Task: estimate the r2SCAN meta-GGA result for Y3Pd2CuAl3 (P-62m, No. 189).
Answer: electrons per atom (filled shells, Y 4d) 2.1, band centre from the Fermi level (filled shells, Y 4d) -2.35 eV, electrons per atom (filled shells, Pd 4d) 9.3, band centre from the Fermi level (filled shells, Pd 4d) -3.62 eV, electrons per atom (filled shells, Cu 3d) 9.7 and band centre from the Fermi level (filled shells, Cu 3d) -3.63 eV

Q: What does r2SCAN meta-GGA give for ErZnAl (P6_3/mmc, No. 194)?
A: The plasma frequency is 4.68 eV, the rms Fermi velocity is 5.13 ×10⁵ m/s, the resistivity times mean free path is 13.1 ×10⁻¹⁶ Ω m², the lowest plasma frequency is 4.17 eV, the highest plasma frequency is 4.91 eV and the resistivity times mean free path along best axis is 12.8 ×10⁻¹⁶ Ω m².